## Ga2SeS, sheet, uniaxially strained by +1% along a shortest lattice vector
PET-OMat-S (machine-learned potential) results
strain-induced change in total energy: 0.561 meV per atom
uniaxial stress (tension positive): 0.622 N/m

## Ge3Si (P3m1), +1.8% shear strain between [1-100] and [0001]
PET-OMAD-S (machine-learned potential) results
strain-induced change in total energy: 0.900 meV per atom
σ_shear: 0.715 GPa

## Li4NbCu3O8 (C2/m), +1.5% biaxial strain in the (001) plane
MACE-MPA-0 (machine-learned potential) results
strain-induced change in total energy: 2.795 meV per atom
mean in-plane normal stress in the tension-positive convention: 2.920 GPa

## WMo7Ir5Pt3 (Pm), uniaxial [001] strain of -1%
MACE-MPA-0 (machine-learned potential) results
strain-induced change in total energy: 1.811 meV per atom
tension-positive uniaxial stress: -3.877 GPa